Simulation summary

[ωB97M-V without VV10//ωB97X-D3(BJ)] gaseous AlCl2(hfac), name: dichloro(hexafluoroacetylacetonato)aluminium (remark: not checked against measurements): average static electronic dipole polarizability = 17.9 Å^3
[ωB97M-V without VV10//ωB97X-D3(BJ)] gaseous SiMe(CF3), name: methyl(trifluoromethyl)silicon (remark: not checked against measurements): average static electronic dipole polarizability = 8.86 Å^3